Calculated properties

non-crystalline HfO2 with 6.7 surface OH groups per square nanometer, reaction O-H* + Hf(NMe2)4 → O-Hf(NMe2)3* + HNMe2 (Hf(NMe2)4 = tetrakis(dimethylamido)hafnium) at a full inhibitor layer of butanoic acid (bound by nPrCOOH + OH* → C4H7O2* + H2O; 5.0 per nm²), 1.19 nm² supercell, gas pressure 10 Pa; transition-state theory on r2SCAN+rVV10 (remark: not checked against measurements; from a constrained structure, not a true saddle; one patch of a glass that a learned potential made; the final products' energy is unknown; with estimated vibrations); log10 of the net rate per site in s⁻¹, ignoring competing reactions (150 °C) -64.3; log10 of the net rate per site in s⁻¹, ignoring competing reactions (250 °C) -53.1; log10 of the net rate per site in s⁻¹, ignoring competing reactions (350 °C) -45.4
amorphous SiO2 with 4.1 OH per nm², carrying the product of O-H* + Mo(MeCp)(CO)2(NO) → O-Mo(CO)2(NO)* + MeCpH, reaction Mo(CO)2(NO)* + H2 → Mo(CO)(NO)(H2)* + CO, 1.45 nm² supercell, gas pressure 10 Pa; transition-state theory on optB88-vdW//r2SCAN+rVV10 (remark: not checked against measurements; one patch of a glass that a learned potential made; the saddle may be that of another motion; the slab has a lower form); log10 of the net rate per site in s⁻¹, ignoring competing reactions (150 °C) -13.6; log10 of the net rate per site in s⁻¹, ignoring competing reactions (250 °C) -10.4; log10 of the net rate per site in s⁻¹, ignoring competing reactions (350 °C) -8.2; log10 of the net rate per site in s⁻¹, ignoring competing reactions (450 °C) -6.6